First-principles data

O interstitial in an amorphous In-Ga mixed oxide (In:Ga = 1:1 by moles of metal), at a site where it rests at charge 0 as a peroxide ion, with O bonded to In at 2.17 Å, In at 2.19 Å, and O bonded to Ga at 1.96 Å, Ga at 2.20 Å, In at 2.29 Å by HISS (remark: a learned potential made the glass; not checked against measurements, and a related check on crystals missed; one site in one model) => transition level ε(-2/0) measured down from the CBM 1.35 eV, transition level ε(-2/0) measured from the VBM 2.44 eV
polar o-HfO₂ with 3.12% of the cations replaced by Be and 1.56% of the O sites left vacant as compensation, zero stress, single Hf₃₁BeO₆₃ SQS, homogeneous polarization switching via the tetragonal phase by r²SCAN+rVV10 (remark: the tetragonal structure is distorted) => mean anion–cation relative displacement 0.542 Å, mean effective charge of an anion over its switching displacement -1.95 e
amorphous Al2O3 with 7.2 OH per nm², reaction [C5H9O2]* + Mo(CO)6 → [C5H9O2]Mo(CO)5* + CO at a full inhibitor layer of pivalic acid (bound by tBuCOOH + OH* → C5H9O2* + H2O; 3.6 per nm²), 1.11 nm² cell by optB88-vdW//r²SCAN+rVV10 (remark: not checked against measurements; one patch of a glass that a learned potential made; the slab has a lower form) => transition-state level, with the zero of energy at the separated reactants 1.23 eV, activation barrier relative to the adsorbed state 1.73 eV, energy of the adsorbed products relative to the separated reactants 0.84 eV, ΔE, separated reactants → separated products 1.05 eV
the gas-phase ion-pair formation e⁻ + InH3(SMe2) → InH2(SMe2)⁺ + H⁻ + e⁻ by B2GP-PLYP-D3(BJ)//ωB97X-D3(BJ) (remark: not checked against measurements) => thermodynamic threshold energy at 0 K 8.04 eV